| Compound | Space group | Method | Result |
|---|---|---|---|
| monoclinic Y2Ir2Ga | C2/c, No. 15 | DFT (r2SCAN) | bare Drude plasma energy 2.38 eV; minimum principal-axis bare plasma energy ħω_p,min 1.68 eV; lowest-energy plasmon 14.02 eV; solar absorptance of an opaque sample 47 %; daylight transmittance of a 10 nm film 28 %; bandwidth of hyperbolic dispersion 0.00 eV |
| hexagonal Ce2Zn6Ge3 | P-62m, No. 189 | DFT (r2SCAN) | ε2 at 3 eV excluding the intraband (Drude) term 22; ε2 at 5 eV excluding the intraband (Drude) term 9.0 |